{"formula": "amorphous InGaZnO4 of low density (4.75 g/cm³)", "case": "O atom (neighbours Ga at 1.84 Å (which has 4 O), Ga at 1.88 Å (4 O), In at 2.25 Å (4 O)), defect-free, quenched sample 3", "xc": "HSE06 ΔSCF on r²SCAN geometries", "remark": "not checked against measurements; a learned potential made the glass", "core-level O 1s binding-energy shift (relative to its element's mean in the defect-free film) [eV]": 0.67}
{"formula": "perovskite SrTiO3 with 3 Ba for Sr in 4 formula units", "case": "lowest arrangement found, (111) film at +2% biaxial strain, space group Pm, pseudocubic axes a ≤ b ≤ c", "xc": "DFT (LDA)", "remark": "not checked against measurements; for one orientation of the dopants; the cell is polar, so this may be a frozen ferroelectric's response; omits the quantum motion that keeps real SrTiO3 non-polar; includes local shifts around the defects", "ionic polarization from formal charges [μC/cm²]": 23.9}
{"formula": "free pair of neutral hafnium and platinum atoms", "case": "state: lowest found, energy reference: free atoms", "xc": "scalar-relativistic MP2", "remark": "not checked against measurements; lacks spin-orbit coupling, which matters here; far from CCSD(T), as second order isn't enough", "interaction energy (1.6 Å apart) [eV]": 8.082, "interaction energy (1.8 Å apart) [eV]": -2.407, "interaction energy (2 Å apart) [eV]": -6.142}
{"formula": "β-Si3N4", "sg": "No. 176", "case": "Y atom occupying a Si lattice site (Y_{Si}), charge +1, spin 1, about Cs symmetry, nucleus: N with 3 Si at 1.73 to 1.75 Å, 2.59 Å from the atom with the most spin", "xc": "r²SCAN on HSE06 geometries", "quadrupole coupling eQVzz/h of ¹⁴N [MHz]": -1.68, "net spin on the atom (in its Voronoi cell) [electrons]": 0.117}
{"formula": "loss of one Cl atom from adsorbed MoOCl3 to the Mo(110) surface, leaving MoOCl2* and Cl*", "xc": "harmonic transition-state theory on r²SCAN+rVV10//rev-vdW-DF2", "remark": "the same calculation in rev-vdW-DF2 missed its lab check on barriers; it probably has a faster way to split", "log10 of the forward rate constant in s⁻¹ (200 °C)": 9.9, "log10 of the forward rate constant in s⁻¹ (300 °C)": 10.3, "log10 of the forward rate constant in s⁻¹ (400 °C)": 10.6, "log10 of the backward rate constant in s⁻¹ (300 °C, per site at unit coverages)": 7.7, "log10 of the reaction probability per collision from the gas (300 °C)": 0.0}
{"formula": "the gas-phase ion-pair formation e⁻ + c-C4HF7 → C4HF6⁺ (SMILES F[C]1C(F)C(F)(F)C1(F)F) + F⁻ + e⁻", "case": "parent molecule: heptafluorocyclobutane", "xc": "B2GP-PLYP-D3(BJ)//ωB97X-D3(BJ)", "remark": "not checked against measurements", "thermochemical threshold energy at 0 K [eV]": 11.03}
{"formula": "an isolated pair of neutral Ge and Ta atoms", "case": "lowest electronic state found, the interaction energy over the bare nuclei's repulsion", "xc": "scalar-relativistic r²SCAN", "remark": "not checked against measurements; lacks spin-orbit coupling, which matters here", "screening function (1 Å apart)": 0.00522, "screening function (1.1 Å apart)": 0.00360, "screening function (1.2 Å apart)": 0.00248, "screening function (1.3 Å apart)": 0.00170, "screening function (1.4 Å apart)": 0.00116, "screening function (1.5 Å apart)": 0.000770}
{"formula": "OH-terminated α-cristobalite SiO2(101), 4.9 single SiOH/nm²", "case": "reaction OH* + aniline → NHPh* + H2O (surface group's replacement), in-plane supercell area 1.63 nm²", "xc": "rev-vdW-DF2//r²SCAN+rVV10", "remark": "not checked against measurements", "adsorption energy before reaction (negative if bound) [eV]": -0.75, "reaction energy (from the separated reactants to the separated products) [eV]": 0.24, "reaction energy (from the separated reactants to the separated products, at the best site found) [eV]": 0.16, "reaction energy (from the separated reactants to the adsorbed products, before desorption) [eV]": -0.01, "desorption energy of the gaseous product [eV]": 0.26}
{"formula": "polar orthorhombic (Pca21) ZrO2 with Ce on 6.25% of the cation sites", "case": "stress-free, one quasi-random Zr30Ce2O64 cell, uniform polarization reversal with the polar and spacer layers swapping roles", "xc": "DFT-r2SCAN", "remark": "not checked against measurements", "switching barrier [meV per formula unit]": 31.6, "energy of the reversed state relative to the start, with the dopants left in place [meV per formula unit]": 0.0, "spontaneous polarization (half the charge switched along c) [μC/cm²]": 48.8}
{"formula": "diamond-cubic Ge", "sg": "Fd-3m", "case": "Sn migration by the interstitial mechanism, path: the lowest for long-range travel, charge +2", "xc": "DFT-r2SCAN", "remark": "a rival form or path lies close; this method missed its lab check", "migration barrier at a hydrostatic volume change of -1.5% [eV]": 1.291, "migration barrier at a hydrostatic volume change of +1.5% [eV]": 1.289, "migration barrier at -2% biaxial strain in the (001) plane in the most favourable orientation [eV]": 1.289, "migration barrier at +2% biaxial strain in the (001) plane in the most favourable orientation [eV]": 1.275, "migration barrier at -1% strain under uniaxial stress along [110] in the most favourable orientation [eV]": 1.277, "migration barrier at +1% strain under uniaxial stress along [110] in the most favourable orientation [eV]": 1.265}
{"formula": "diamond cubic Si", "sg": "No. 227", "case": "Sn-H pair (Sn_{Si}–H_{i}), charge 0, spin 1/2, about C3v symmetry, nucleus: Si with 4 Si at 2.35 to 2.36 Å, 6.02 Å from the atom with the most spin, mean of 3 alike", "xc": "r²SCAN on HSE06 geometries", "remark": "this charge is never the stable one; sensitive to the k-mesh; rough, as it's sensitive to the k-mesh; the isotropic part lacks core polarization", "isotropic ²⁹Si hyperfine coupling a [MHz]": -7.29, "axial ²⁹Si hyperfine coupling b (A∥ = a + 2b) [MHz]": -1.59}
{"formula": "amorphous Si3N4 with an amorphous Al2O3 overlayer", "case": "O atom (bonded to 1 Si at 1.67 Å and 2 Al at 1.80 to 2.25 Å; 0.4 Å into the amorphous Al2O3 from the interface) in a stack", "xc": "HSE06 ΔSCF", "remark": "atoms' shifts narrowly missed their lab check; one small model of the interface", "core-level O 1s binding-energy shift (relative to the mean line inside the amorphous Al2O3) [eV]": -0.54}